DFT results

r2SCAN+U predicts that Ni₂GaO₅B ludwigite has a bulk elastic modulus of 198 GPa.